Calculated properties

Task: estimate the r²SCAN+rVV10 result for Ti4N3 (space group P63mc) (remark: the magnetic order is undecided).
Answer: highest magnetic moment on any atom 0.21 μB, μ_0M_s 0.10 T, absolute spin polarisation at the Fermi level 26 % and ferromagnetic stabilization energy relative to the lowest competing magnetic order 1 meV per magnetic atom

Task: estimate the r²SCAN+D4 result for Y4As3 (space group I-43d) (remark: the magnetic order is undecided).
Answer: highest magnetic moment on any atom 0.21 μB, μ_0M_s 0.14 T, absolute spin polarisation at the Fermi level 26 % and ferromagnetic stabilization energy relative to the lowest competing magnetic order 4 meV per magnetic atom

Q: What does OFR2 give for Ir3Fe5 (space group Cmmm, orthorhombic)?
A: The highest magnetic moment on any atom is 2.84 μB, the μ_0M_s is 0.00 T, the absolute spin polarisation at the Fermi level is 0.00 % and the ferromagnetic stabilization energy relative to the lowest competing magnetic order is -21 meV per magnetic atom.

Q: What does DFT-r2SCAN give for FeThC (space group P42/mmc, tetragonal)?
A: The highest magnetic moment on any atom is 2.10 μB, the μ_0M_s is 0.00 T, the absolute spin polarisation at the Fermi level is 0.00 % and the ferromagnetic stabilization energy relative to the lowest competing magnetic order is -171 meV per magnetic atom.